DFT results

hexagonal Hf$_{3}$Zr$_{3}$FeSn$_{2}$ (No. 189)
functional: r²SCAN
Hf 5d orbital occupancy per atom: 3.0
DOS-weighted average of E − E$_{F}$ over occupied Hf 5d states: -1.67 eV
Zr 4d orbital occupancy per atom: 3.1
DOS-weighted average of E − E$_{F}$ over occupied Zr 4d states: -1.55 eV
Fe 3d orbital occupancy per atom: 6.8
DOS-weighted average of E − E$_{F}$ over occupied Fe 3d states: -2.15 eV

rhombohedral Na$_{6}$AlF$_{12}$ (No. 148)
functional: HSE
calculated VBM–CBM gap: 2.96 eV